DFT results

With r2SCAN+rVV10, we obtain for the band of the antisymmetric Si-C stretch of CH3 bonded to Si (mixed with the rock of CH3 bonded to Si; one mode per cell) at the reacting site after the step O-H* + SiMe3(NMe2) → O-SiMe3* + HNMe2 on α-quartz SiO₂(10-10) with 7.6 vicinal silanols per nm² (cell area 1.3 nm²) (remark: the product may have lower forms) a d_avg of the bonds involved in the stretching mode of 1.853 Å and a Cartesian force constant of the bonded pair projected onto the bond axis of 15.6 eV/Å².